With GAM, we obtain for cubic CaSiS3 in No. 221 a computed band gap of 0.0 eV.
With DFT (PBEsol), we obtain for hexagonal antimony trifluoride (SbF3) in No. 194 an optical transition energy (median) of 6.415 eV.
With vdW-DF-cx, we obtain for orthorhombic MgTiAg4 in No. 65 (under uniaxial strain of -0.75% in the [100] direction) a N(E) within ~0.2 eV of EF of 0.485 states/eV per atom.
Calculations on orthorhombic Cs2PbTe2 in No. 72 (+2.4% biaxial strain in (001), no Poisson relaxation) with DFT (PBEsol) (remark: doubtful) yield an average electron effective mass of 1.26 m_0.
With r2SCAN meta-GGA, we obtain for rhombohedral TiZr2Rh4Zn in No. 166 a formation energy per atom of -0.8 eV atom⁻¹.
With DFT (PBEsol), we obtain for tetragonal CsLi2Cl3 in No. 115 (lattice parameters set to CsLi2Br3 values) a bulk modulus B of 10 GPa.
Calculations on tetragonal MnAg5Al in No. 123 with SevenNet-l3i5 (machine-learned potential) (remark: doubtful: it relaxed to a cell whose proportions differ from the given one's by over 8%) yield a GH of 22.98 GPa, a Hill-averaged Young's modulus of 63.44 GPa, a highest Γ-point phonon frequency of the simulation cell of 272.4 cm⁻¹, a ν (Hill average) of 0.380, a longitudinal acoustic velocity (polycrystalline average) of 3.855 km s⁻¹ and a transverse acoustic velocity vT in polycrystalline form of 1.694 km s⁻¹.
With PET-MAD-S 1.6 (machine-learned potential), we obtain for monoclinic Ba2LaNbO6 in No. 12 (ε = +3% along [010], all other strain components zero) an energy difference ΔE with respect to the unstrained lattice of 8.217 meV per atom and an applied uniaxial stress (σ > 0 for tension) of 5.279 GPa.